DFT results

Calculations on V_O–N complex near the a-HfO$_2$/a-In$_3$GaZn$_2$O$_8$ interface (0.0 Å into the a-HfO$_2$ from interface 2) with TASK (remark: one site in one model; the glass itself may hold the carrier; includes a wider rearrangement of the stack; the same calculation in HSE06 missed its lab check) yield a thermodynamic transition level ε(+4/+2) relative to the valence band maximum of amorphous In$_3$GaZn$_2$O$_8$ of 0.30 eV.
Calculations on defect complex of N_O and H near the interface of amorphous Al$_2$O$_3$ on amorphous In$_3$GaZn$_2$O$_8$ (2.4 Å into the a-In$_3$GaZn$_2$O$_8$ from interface 1) with DFT (r2SCAN) (remark: one site in one model; the glass itself may hold the carrier; the passivant doesn't stay bonded at the defect; includes a wider rearrangement of the stack; its depth differs with its charge; the same calculation in HSE06 missed its lab check) yield a thermodynamic transition level ε(+6/+5) relative to the valence band maximum of amorphous In$_3$GaZn$_2$O$_8$ of 0.23 eV and a thermodynamic transition level ε(+5/0) relative to the valence band maximum of amorphous In$_3$GaZn$_2$O$_8$ of 0.62 eV.